Computed values

DFT (r2SCAN) predicts that the (11-20) surface of Ba2PCl (R-3m) (9.2 Å film) has a γ_surf of 0.62 J/m2. DFT-PBEsol predicts that monoclinic Al2B3P5(010) surface (Cm) (t_film = 3.4 Å) has a γ_surf of 0.86 J/m2. DFT-PBE gives hexagonal Co-Ag compound CoAg(11-20) surface (P-6m2) (t_film = 5.4 Å) a spin polarization around the Fermi energy of -73.10 % and a largest local magnetic moment (spin contribution) of 1.854 μB. DFT-PBEsol gives wurtzite CdTe(10-10) surface (P63mc) (t_film = 15.9 Å) an electron affinity (EA) of 4.12 eV. Experiment gives CdTe (F-43m) an electron affinity of 4.4 eV (approximate value). rSCAN gives orthorhombic titanium tantalum silicide TiTaSi4 (F222) a mean density of states in a window of roughly ±0.4 eV centred on EF of 0.268 states/eV per atom. DFT (LDA) predicts that Cd substituting for Al (site 2 of 5) in GaAl5N5P (P3m1) (1 in 15) has a lattice parameter a of 3.198 Å, a unit-cell edge length c of 16.01 Å, a mean dopant–neighbour distance over the 4 closest atoms of 2.194 Å and a relative variation of the volume per atom of 2.217 %. DFT (LDA) gives rhombohedral sodium lutetium sulfide NaLuS2 (R-3m) a computed band gap Eg of 1.90 eV. SevenNet-l3i5 (machine-learned potential) gives tetragonal Co-Al compound CoAl6 (I4/mmm) a ΔEf of -0.21 eV/atom.